Sn5SrBa4O15 [R-3m, #166] / r²SCAN / average Bader volume per Ba atom: 21.5 Å^3 / average Bader volume per Sr atom: 17.0 Å^3 / average Bader volume per Sn atom: 9.4 Å^3 / average Bader volume per O atom: 13.2 Å^3
La4Pd [I4/m] / r²SCAN / distance between the nearest lanthanum and palladium atoms: 3.15 Å
MnY2Ge4O12 [Cmme, #67] / r2SCAN+U / calculated minimum vertical gap between the valence and conduction bands: 2.40 eV
gallium metaphosphate [P21/c, #14] / r²SCAN / Ga-site V_zz: -0.93 ×10²¹ V/m² / Ga quadrupolar asymmetry parameter η_Q: 0.47 / size of the Ga NMR quadrupolar coupling C_Q: 3.84 MHz / highest NQR transition frequency for Ga: 1.99 MHz
Ba6Ag5Sn [Immm] / r²SCAN / rigidity modulus: 12.6 GPa / Young modulus: 32.5 GPa / transverse contraction ratio: 0.28 / calculated density: 5.88 g/cm3 / modulus of hydrostatic compression: 25.1 GPa / universal anisotropy index (5G_V/G_R + K_V/K_R − 6): 0.15
Al4CuCa2Ge2 [I4/mmm, #139] / r²SCAN / number of electrons in occupied 3d states per Cu atom: 9.7 / occupied Cu 3d band centre relative to E_F: -4.90 eV / number of electrons in occupied 3p states per Al atom: 2.2 / occupied Al 3p band centre relative to E_F: -4.53 eV / number of electrons in occupied 4s states per Ge atom: 1.5 / occupied Ge 4s band centre relative to E_F: -8.91 eV
Ti8BaO16 [C2/c, #15] / r2SCAN+U / Ba-site V_zz: 6.07 ×10²¹ V/m² / Ba quadrupolar asymmetry parameter η_Q: 0.47 / size of the Ba NMR quadrupolar coupling C_Q: 34.7 MHz / highest NQR transition frequency for Ba: 17.9 MHz
Pd4La3P4 [Immm, #71] / r²SCAN / Drude plasma frequency: 2.44 eV / rms Fermi velocity ⟨v_F²⟩^(1/2): 3.70 ×10⁵ m/s / bulk resistivity × electron mean free path: 31.8 ×10⁻¹⁶ Ω m² / plasma frequency along the direction where it is lowest: 1.11 eV / max. plasma freq.: 2.90 eV / ρλ along the most favorable axis: 21.8 ×10⁻¹⁶ Ω m²